Computed values

compound; symmetry; system; functional; remark; result
cubic HfCo4Ag; F-43m; aluminum on the cobalt site (Al_Co), 1 in 16; DFT-HSE06; -; "average DOS within approximately ±0.4 eV of the Fermi level 0.336 states/eV per atom; spin polarisation near the Fermi level 3.93 %; net spin magnetic moment per cell 25.84 Bohr magnetons; max. atomic spin moment ms 2.073 Bohr magnetons"
hexagonal TiNi2; P6_3/mmc; -; DFT-HSE06; -; average DOS within approximately ±0.4 eV of the Fermi level 0.802 states/eV per atom
rhombohedral Bi4As3; R-3m; antimony on the bismuth site (Sb_Bi) (3-fold site), 1 in 16; DFT-PBEsol; doubtful: it relaxed to a cell whose proportions differ from the given one's by over 8%; average DOS within approximately ±0.4 eV of the Fermi level 0.511 states/eV per atom
monoclinic MnRh2TeO8; P2/m; neutral rhodium monovacancy (V_Rh), 24-atom cell; DFT-r2SCAN; doubtful; "average DOS within approximately ±0.4 eV of the Fermi level 0.273 states/eV per atom; spin polarisation near the Fermi level 69.23 %; net spin magnetic moment per cell 3.005 Bohr magnetons; max. atomic spin moment ms 2.625 Bohr magnetons"
cubic Ti2Ni; Fd-3m; scandium on the titanium site (Sc_Ti) (6-fold site), 1 in 16; DFT-PBEsol; -; average DOS within approximately ±0.4 eV of the Fermi level 1.400 states/eV per atom
tetragonal HfPd4In3; I4/mmm; neutral palladium antisite on the hafnium site (Pd_Hf), 32-atom cell; DFT (LDA); -; average DOS within approximately ±0.4 eV of the Fermi level 0.367 states/eV per atom
tetragonal MnPt4PdAs; P4/mmm; -; DFT-r2SCAN; -; "average DOS within approximately ±0.4 eV of the Fermi level 0.372 states/eV per atom; spin polarisation near the Fermi level 22.62 %; max. atomic spin moment ms 4.284 Bohr magnetons"
cubic NbRu2Al; Fm-3m; calcium on the niobium site (Ca_Nb), 1 in 8; DFT-r2SCAN; -; average DOS within approximately ±0.4 eV of the Fermi level 0.473 states/eV per atom